Computed values

Q: What does r²SCAN give for ScNiPdAl in F-43m?
A: The Drude plasma frequency is 5.68 eV, the rms Fermi velocity ⟨v_F²⟩^(1/2) is 6.02 ×10⁵ m/s and the ρ0λ product is 9.34 ×10⁻¹⁶ Ω m².

Task: estimate the r²SCAN result for maleevite (BaSi₂B₂O₈).
Answer: shear modulus of elasticity 59.5 GPa, Young's modulus 142 GPa, lateral contraction ratio ν 0.19, mass density 3.75 g/cm3, bulk modulus B 65.0 GPa and universal anisotropic index 0.84

Task: estimate the r2SCAN+rVV10 result for monoclinic Al₂SeSCl₂ in No. 8.
Answer: first-neighbor distance r(Al–Cl) 2.10 Å, first-neighbor distance r(Al–S) 2.30 Å and first-neighbor distance r(Al–Se) 2.40 Å

Q: What does r²SCAN give for Sr2Pd2ZnGa in Ibam?
A: The ρ × λ (worst axis) is 62.0 ×10⁻¹⁶ Ω m².

Task: estimate the r2SCAN+U result for Sr3LaTi4O12 in Amm2.
Answer: La 5d electron count per atom (filled states) 1.1, occupied La 5d band center relative to the Fermi level -5.83 eV, La 4f electron count per atom (filled states) 0.2, occupied La 4f band center relative to the Fermi level -4.74 eV, Ti 3d electron count per atom (filled states) 2.0 and occupied Ti 3d band center relative to the Fermi level -5.91 eV

Task: estimate the r²SCAN result for orthorhombic GaAuPdMg in No. 47.
Answer: reflectivity at 450 nm 59 %, reflectivity at 550 nm 66 %, reflectivity at 633 nm 71 % and reflectivity at 650 nm 72 %

Task: estimate the r²SCAN result for tetragonal Al₃ZnPt₄Y₂ in No. 115.
Answer: Drude plasma frequency 4.48 eV, rms Fermi velocity ⟨v_F²⟩^(1/2) 5.49 ×10⁵ m/s, ρ0λ product 14.0 ×10⁻¹⁶ Ω m², minimum plasma frequency 3.43 eV, Drude plasma energy (maximum over directions) 4.93 eV and resistivity scaling figure of merit ρλ for the best axis 11.4 ×10⁻¹⁶ Ω m²

Q: What does r²SCAN give for Hf2GeSi in Amm2?
A: The Drude plasma frequency is 3.49 eV, the rms Fermi velocity ⟨v_F²⟩^(1/2) is 6.16 ×10⁵ m/s, the ρ0λ product is 26.2 ×10⁻¹⁶ Ω m², the minimum plasma frequency is 3.31 eV, the Drude plasma energy (maximum over directions) is 3.77 eV and the resistivity scaling figure of merit ρλ for the best axis is 24.3 ×10⁻¹⁶ Ω m².